formula & space group & system & method & result & lab value \\
\hline
HfWN2 & P-6m2 & (11-20) surface, 7.4 Å film & PBE & average nearest-neighbor distance 2.125 Å; film thickness (nucleus to nucleus) 6.044 Å; shortest interatomic contact 2.013 Å & - \\
O$_{2}$Ti & Pnma, orthorhombic & (0 1 0) facet, 9.4 Å slab & PBE+rVV10L & electron affinity (EA) 4.47 eV & O2Ti (phase not stated): electron affinity = 3.9 eV \\